Computed values

Calculations on Na2PtSe2 in Cmc21, no. 36 with r²SCAN yield a constant-volume specific heat capacity at 298 K of 0.299 J/(g K).
With r2SCAN+U, we obtain for InVF3 in Pm-3m a constant-volume specific heat capacity at 298 K of 0.506 J/(g K).
Calculations on DySCl in P21/c with r²SCAN yield a constant-volume specific heat capacity at 298 K of 0.304 J/(g K).
Calculations on P2S7Zr in Fddd, no. 70 with r2SCAN+rVV10 yield a constant-volume specific heat capacity at 298 K of 0.554 J/(g K).